Calculated properties

Within r2SCAN+rVV10, the (211) surface of YMoB4 (space group Pbam) is found to have an electron affinity at the semilocal level of 3.94 eV and a semilocal ionization energy of 4.25 eV. Within r2SCAN+rVV10, the (10-10) surface of Zn2InGaO5 (space group P63/mmc) is found to have an electron affinity at the semilocal level of 4.62 eV and a semilocal ionization energy of 6.41 eV. Within r2SCAN+rVV10, the (100) surface of CaSnF6 (space group Fm-3m) is found to have an electron affinity at the semilocal level of 3.81 eV and a semilocal ionization energy of 10.46 eV. Within r2SCAN, the (110) surface of MgS (space group F-43m) is found to have an electron affinity at the semilocal level of 2.65 eV and a semilocal ionization energy of 6.82 eV. Within r2SCAN+rVV10, the (110) surface of Bi3TaO7 (space group C2221) (remark: about 0.5 eV more on a face of like energy) is found to have an electron affinity at the semilocal level of 2.37 eV and a semilocal ionization energy of 5.08 eV. Within r2SCAN+rVV10, the (10-2) surface of Ca3TeO6 (space group P21/c) (remark: about 1.8 eV more on a face of like energy) is found to have an electron affinity at the semilocal level of 0.49 eV and a semilocal ionization energy of 4.93 eV. Within r2SCAN+rVV10, the (21-34) surface of ordered In1.5Ga0.5O3 (space group R-3) is found to have an electron affinity at the semilocal level of 4.51 eV and a semilocal ionization energy of 6.55 eV. The (100) surface of ordered Hg0.25Cd0.75Te (space group P-43m) was studied in r2SCAN+rVV10, where its electron affinity at the semilocal level equals 4.52 eV and its semilocal ionization energy equals 5.23 eV. The (010) surface of Ga2O3 (space group Cc) was studied in r2SCAN+rVV10, where its electron affinity at the semilocal level equals 6.00 eV and its semilocal ionization energy equals 8.70 eV. Experiment gives Ga2O3 (C2/m) an electron affinity of 4 eV. The (010) surface of NaLi2AsO4 (space group Pmn21) was studied in r2SCAN+rVV10, where its electron affinity at the semilocal level equals 1.85 eV and its semilocal ionization energy equals 6.76 eV. Within r2SCAN+rVV10, the (010) surface of ordered CdTe0.75S0.25 (space group Pmm2) is found to have an electron affinity at the semilocal level of 4.44 eV and a semilocal ionization energy of 5.43 eV. The (001) surface of SrSm2Mo4O16 (space group C2/c) was studied in r2SCAN (remark: 4f levels left out), where its electron affinity at the semilocal level equals 3.01 eV and its semilocal ionization energy equals 6.85 eV. The (101) surface of KBaVO4 (space group Pnma) was studied in r2SCAN+rVV10 (remark: about 0.9 eV less on a face of like energy), where its electron affinity at the semilocal level equals 1.67 eV and its semilocal ionization energy equals 6.08 eV. The (100) surface of MgIn2Te4 (space group I-4) was studied in r2SCAN+rVV10 (remark: about 0.7 eV less on a face of like energy), where its electron affinity at the semilocal level equals 4.43 eV and its semilocal ionization energy equals 6.12 eV. Within r2SCAN+rVV10, the (110) surface of TiFeCoAl (space group F-43m) is found to have an electron affinity at the semilocal level of 4.24 eV and a semilocal ionization energy of 4.68 eV. The (100) surface of Ag2CdSiSe2S2 (space group C2) was studied in r2SCAN+rVV10, where its electron affinity at the semilocal level equals 4.05 eV and its semilocal ionization energy equals 5.17 eV. The (11-20) surface of Ba3SeO6 (space group R-3) was studied in r2SCAN (remark: about 1.2 eV less on a face of like energy), where its electron affinity at the semilocal level equals 1.84 eV and its semilocal ionization energy equals 5.47 eV. Within r2SCAN+rVV10, the (0001) surface of ilmenite-type ZnTiO3 (space group R-3) is found to have an electron affinity at the semilocal level of 3.21 eV and a semilocal ionization energy of 6.67 eV. Within r2SCAN+rVV10, the (100) surface of Na6SrBr8 (space group Fm-3m) (remark: from the mean of two faces 0.3 eV apart) is found to have an electron affinity at the semilocal level of 1.71 eV and a semilocal ionization energy of 6.70 eV. Within r2SCAN+rVV10, the (211) surface of Ca4TiSn3Si4O20 (space group P-1) is found to have an electron affinity at the semilocal level of 3.65 eV and a semilocal ionization energy of 7.45 eV. The (111) surface of Ba2ZnUO6 (space group Fm-3m) was studied in r2SCAN+rVV10 (remark: edges about 1.2 eV deeper on a face of like energy), where its electron affinity at the semilocal level equals 2.78 eV and its semilocal ionization energy equals 4.71 eV. The (100) surface of TlNbOI4 (space group C2) was studied in r2SCAN+rVV10, where its electron affinity at the semilocal level equals 5.41 eV and its semilocal ionization energy equals 6.01 eV. Within r2SCAN+rVV10, the (100) surface of Nd4O4S3 (space group Amm2) (remark: a learned potential puts a cut that couldn't be used 0.10 J/m² lower; 4f levels left out) is found to have an electron affinity at the semilocal level of 2.57 eV and a semilocal ionization energy of 5.11 eV. The (110) surface of zinc-blende ZnPo was studied in r2SCAN+rVV10, where its electron affinity at the semilocal level equals 4.68 eV and its semilocal ionization energy equals 4.85 eV. Within r2SCAN+rVV10, the (100) surface of BaSb2O4 (space group C2/m) is found to have an electron affinity at the semilocal level of 2.22 eV and a semilocal ionization energy of 5.58 eV. Within r2SCAN+rVV10, the (100) surface of Cs2(OH)Cl (space group P21/m) is found to have an electron affinity at the semilocal level of 0.76 eV and a semilocal ionization energy of 4.96 eV. The (11-20) surface of MgMnTi2O6 (space group R3) was studied in r2SCAN+U+rVV10 (remark: a learned potential puts a cut that couldn't be used 0.30 J/m² lower), where its electron affinity at the semilocal level equals 3.59 eV and its semilocal ionization energy equals 6.14 eV. Within r2SCAN, the (110) surface of LuVO4 (space group C2/m) is found to have an electron affinity at the semilocal level of 3.33 eV and a semilocal ionization energy of 6.91 eV. The (0001) surface of HgGa2S2 (space group R-3m) was studied in r2SCAN+rVV10, where its electron affinity at the semilocal level equals 4.08 eV and its semilocal ionization energy equals 5.56 eV. The (010) surface of wolframite InTaO4 (space group P2/c) was studied in r2SCAN+rVV10, where its electron affinity at the semilocal level equals 3.04 eV and its semilocal ionization energy equals 7.31 eV. Within r2SCAN+rVV10, the (0001) surface of Hg3TiO2F6 (space group R-3m) is found to have an electron affinity at the semilocal level of 5.97 eV and a semilocal ionization energy of 7.25 eV. The (010) surface of BaCdAs2O7 (space group P-1) was studied in r2SCAN+rVV10, where its electron affinity at the semilocal level equals 3.83 eV and its semilocal ionization energy equals 7.30 eV.